Simulation summary

Compound & System & Functional & Remark & Cl-Al distance at the transition state (a bond that the reaction forms) [Å] & Nb-F distance at the transition state (a bond that the reaction forms) [Å] & Nb-Cl distance at the transition state (a bond that the reaction breaks) [Å] & F-Al distance at the transition state (a bond that the reaction breaks) [Å] & Lower bound on the transition state's imaginary frequency [cm-1] \\
\hline
amorphous-state AlOF & ligand transfer F* + NbCl5 → Cl* + NbFCl4, which hands Cl to a top Al atom (originally bonded to 4 F and 2 O), surface unit cell of 1.39 nm² & r²SCAN+rVV10 & one site of one small amorphous model; the starting site has a lower form & 2.47 & 2.14 & 3.11 & 1.77 & 58 \\